## BiAuSr₂, film with its surfaces parallel to the (110) planes, about 8 Å thick, with As for the outermost Bi
HSE06 results
ionization energy: 3.02 eV

## SrSeO₃ (strontium selenite) [Pnma, No. 62], (100)-oriented surface, 6.2 Å film
LDA results
ionization energy: 5.96 eV

## GeTiSe₃ [R3̄, No. 148], two-dimensional structure, 2 layers
r2SCAN+rVV10 results
ionization energy: 5.35 eV

## MgAg2GeS4 [I-4], (100) surface, 8.5 Å film
PBEsol results
ionization energy: 6.04 eV